Computed values

Q: What does HSE give for arsenopyrite-type RuSbTe?
A: The calculated minimum direct band gap is 1.27 eV and the calculated band gap including spin-orbit coupling is 1.06 eV.
Measurements on RuSbTe (P21/c) find a band gap of 0.5 eV and a band gap of 0.5 eV (thermal gap, from data above 500 K, resistivity vs temperature).

Q: What does r²SCAN give for orthorhombic HfO₃Sr in Pnma, orthorhombic?
A: The K_0 is 167 GPa.

Q: What does r²SCAN give for the BiFeO (203̄) surface in C2/m, monoclinic (remark: perhaps lowered by a distortion)?
A: The surface energy γ is 0.3 J/m².

Q: What does derived from DFT (r²SCAN) give for GeHo₃LiS₇ in P6₃, hexagonal (remark: 4f levels left out)?
A: The r2SCAN mean-field band gap underlying one-shot GW is 2.43 eV.